First-principles data

AgPN2 [I-42d, no. 122]
functional: HSE06
remark: without LO-TO splitting
maximum zone-center phonon frequency (no LO-TO splitting): 1122 cm-1

Ca6BiO6 [I4/mmm]
functional: r2SCAN, from the optical spectrum
plasma frequency of the conduction electrons: 4.17 eV

Bi2Sb2C3H6Te5Cl2 [P-1]
functional: rev-vdW-DF2
volumetric mass density: 5.27 g/cm3
ΔE vs. competing phases: 23 meV/atom

ScGeTe [P4/nmm]
functional: r2SCAN+rVV10
shear modulus G: 45 GPa
Young's modulus (Y): 111 GPa

2H-CuAlO2 [P63/mmc]
functional: r2SCAN+U
average linear thermal expansion coefficient at room temperature from r2SCAN+U in the full quasi-harmonic approximation: 6.5 ppm/K
fraction of the positive contribution to thermal expansion canceled by modes with negative Grüneisen parameters at room temperature (r2SCAN+U): 3 %
lowest principal coefficient of thermal expansion at room temperature from r2SCAN+U: 2.2 ppm/K
highest linear CTE in any direction (r2SCAN+U, 300 K): 8.4 ppm/K
measured: CuAlO2 (delafossite, R-3m): linear thermal expansion coefficient = 4.1 10⁻⁶/K (along c)

MgZr2H6 [P-3m1, no. 164]
functional: r²SCAN
volumetric mass density: 4.35 g/cm3
ΔE vs. competing phases: 21 meV/atom
cohesive energy per atom: 3.52 eV atom⁻¹
electronic density of states at the Fermi level N(EF): 0.13 per eV per atom

copper(I) borate (Cu3BO3) [R-3c, no. 167], (01-12) surface
functional: r2SCAN+U
remark: may be polar
γ_surf: 0.56 J m⁻²

zirconium diiodide (ZrI2) [P63/mmc, no. 194]
functional: r2SCAN+D4
shear modulus G: 18 GPa
Young's modulus (Y): 43 GPa